Sc3InGa2Al4N10 (C2) by r²SCAN -> mixing enthalpy with respect to I-4m2 In2GaAl2N5 and I-4m2 Sc2GaAl2N5 -4.456 meV per atom
Al2GaInScN5 (C2221) by AM05 (remark: doubtful: it includes the strain energy of another functional's geometry) -> mixing enthalpy with respect to I-4m2 In2GaAl2N5 and I-4m2 Sc2GaAl2N5 -9.408 meV per atom